Calculations on an O atom (bonded to 2 Ga and 1 Zn; 2.56 Å from the defect) at an O vacancy holding one H (charge -1; as H on metal; the missing O was bonded to 3 Ga; nearest metals Ga at 1.9 Å, Ga at 2.0 Å, Ga at 2.5 Å, Ga at 2.9 Å and Zn at 3.0 Å) in amorphous Ga-Zn oxide (Ga:Zn = 5:1) with LAK on r2SCAN geometries (remark: such values missed their lab check; a learned potential made the glass; metals trap two of the electrons; includes a lasting rearrangement of the glass) yield a quadrupole coupling C_Q of ¹⁷O of 3.46 MHz.

With HSE06 on r2SCAN geometries, we obtain for an O atom (bonded to 1 In and 2 Ga; 3.17 Å from the defect) at interstitial H (charge +1; as a hydroxyl; nearest metals Ga at 2.3 Å, Ga at 2.5 Å, In at 2.8 Å, Ga at 2.8 Å and In at 3.3 Å) in amorphous indium gallium oxide with an atomic In:Ga ratio of 1:5 (remark: such values missed their lab check; a learned potential made the glass; includes a lasting rearrangement of the glass) a quadrupole coupling C_Q of ¹⁷O of 6.37 MHz.

With HSE06 on r2SCAN geometries, we obtain for an O atom (bonded to 3 Ga; 3.66 Å from the defect) (the higher in coupling of 2 such) at interstitial H (charge -1; as a hydroxyl; nearest metals Ga at 2.4 Å, Ga at 2.4 Å, Ga at 2.5 Å, Ga at 2.7 Å and In at 2.9 Å) in amorphous indium gallium oxide with an atomic In:Ga ratio of 1:2 (remark: such values missed their lab check; a learned potential made the glass; metals trap two of the electrons, and in HSE06 such forms are almost never as stable as charge +1; includes a lasting rearrangement of the glass) a quadrupole coupling C_Q of ¹⁷O of 5.92 MHz.

Calculations on an O atom (bonded to 3 In; 3.44 Å from the defect) at an O vacancy with one H 2.3 Å away (charge -1; as H on metal; the missing O was bonded to 1 In, 1 Ga and 1 Zn; the metals nearest to the vacant site are Ga at 1.6 Å, In at 1.8 Å, Zn at 2.6 Å, Zn at 2.9 Å and Ga at 3.4 Å) in amorphous In-Ga-Zn oxide (In:Ga:Zn = 2:1:1) with DFT-r2SCAN (remark: such values missed their lab check; a learned potential made the glass; metals trap two of the electrons, and in HSE06 such forms are almost never as stable as charge +1) yield a quadrupole coupling C_Q of ¹⁷O of 3.87 MHz and a field-gradient asymmetry η of 0.46.

With LAK on r2SCAN geometries, we obtain for an O atom (bonded to 4 In; 3.05 Å from the defect) at interstitial H (charge +1; as a hydroxyl; nearest metals In at 2.7 Å, In at 2.7 Å, In at 2.7 Å, In at 3.2 Å and In at 3.2 Å) in amorphous phase of In-Ga-Zn-O with 10:1:1 cation stoichiometry (remark: such values missed their lab check; a learned potential made the glass; the structure isn't a minimum in HSE06) a quadrupole coupling C_Q of ¹⁷O of 2.18 MHz.

With DFT-r2SCAN, we obtain for an O atom (bonded to 4 In; 3.23 Å from the defect) at interstitial H (charge +1; as a hydroxyl; nearest metals In at 2.6 Å, In at 2.8 Å, In at 2.9 Å, In at 2.9 Å and In at 3.1 Å) in amorphous In-Zn oxide (In:Zn = 5:1) (remark: such values missed their lab check; a learned potential made the glass) a quadrupole coupling C_Q of ¹⁷O of 1.90 MHz and a field-gradient asymmetry η of 0.76.

Calculations on an O atom (bonded to 2 In, 1 Ga and 1 Zn; 2.91 Å from the defect) at an O vacancy (charge 0; the missing O was bonded to 1 Ga and 3 Zn; nearest metals Ga at 1.4 Å, Zn at 1.7 Å, Zn at 1.7 Å, Zn at 2.3 Å and Zn at 3.3 Å) in amorphous phase of In-Ga-Zn-O with 1:1:2 cation stoichiometry with HSE06 on r2SCAN geometries (remark: such values missed their lab check; a learned potential made the glass) yield a quadrupole coupling C_Q of ¹⁷O of 2.51 MHz.

Calculations on an O atom (bonded to 2 Ga and 1 Zn; 3.93 Å from the defect) at interstitial H (charge +1; as a hydroxyl; nearest metals Ga at 2.2 Å, Zn at 2.4 Å, Ga at 2.7 Å, In at 2.8 Å and In at 2.9 Å) in amorphous phase of In-Ga-Zn-O with 1:4:1 cation stoichiometry with DFT-r2SCAN (remark: such values missed their lab check; a learned potential made the glass) yield a quadrupole coupling C_Q of ¹⁷O of 5.05 MHz and a field-gradient asymmetry η of 0.22.

Calculations on an O atom (bonded to 1 Ga and 3 Zn; to 1 Ga and 2 Zn without the defect; 3.19 Å from the defect) at an O vacancy with one H 4.0 Å away (charge +1; as H on metal; the missing O was bonded to 1 In and 2 Zn; the metals nearest to the vacant site are Zn at 1.8 Å, In at 2.2 Å, Zn at 2.3 Å, In at 2.8 Å and Ga at 3.1 Å) in amorphous InGaZnO4 cooled from the melt at 270 K/ps with LAK on r2SCAN geometries (remark: such values missed their lab check; a learned potential made the glass; includes a lasting rearrangement of the glass) yield a quadrupole coupling C_Q of ¹⁷O of -3.68 MHz.

With LAK on r2SCAN geometries, we obtain for an O atom (bonded to 3 Ga; 2.71 Å from the defect) at an O vacancy with one H 3.0 Å away (charge -1; as H on metal; the missing O was bonded to 3 Ga; the metals nearest to the vacant site are Ga at 1.0 Å, Ga at 1.8 Å, Ga at 2.5 Å, Ga at 3.0 Å and Ga at 3.2 Å) in Ga2O3 with an amorphous structure (remark: such values missed their lab check; a learned potential made the glass; metals trap two of the electrons; includes a lasting rearrangement of the glass) a quadrupole coupling C_Q of ¹⁷O of 5.49 MHz.

Calculations on an O atom (bonded to 2 In and 2 Zn; 3.20 Å from the defect) at an O vacancy with one H 3.6 Å away (charge -1; as H on metal; the missing O was bonded to 1 In, 2 Ga and 1 Zn; the metals nearest to the vacant site are Ga at 1.3 Å, In at 1.7 Å, Zn at 2.7 Å, Ga at 3.1 Å and Zn at 3.3 Å) in amorphous phase of In-Ga-Zn-O with 2:1:3 cation stoichiometry with HSE06 on r2SCAN geometries (remark: such values missed their lab check; a learned potential made the glass; metals trap two of the electrons, and in HSE06 such forms are almost never as stable as charge +1) yield a quadrupole coupling C_Q of ¹⁷O of 3.13 MHz.

Calculations on an O atom (bonded to 2 Ga and 2 Zn; to 1 Ga and 3 Zn without the defect; 3.64 Å from the defect) at an O vacancy (charge 0; the missing O was bonded to 1 Ga and 3 Zn; nearest metals Zn at 1.4 Å, Zn at 1.8 Å, Zn at 1.8 Å, Ga at 3.2 Å and Zn at 3.2 Å) in amorphous gallium zinc oxide with an atomic Ga:Zn ratio of 1:2 with HSE06 on r2SCAN geometries (remark: such values missed their lab check; a learned potential made the glass; includes a lasting rearrangement of the glass) yield a quadrupole coupling C_Q of ¹⁷O of 3.23 MHz.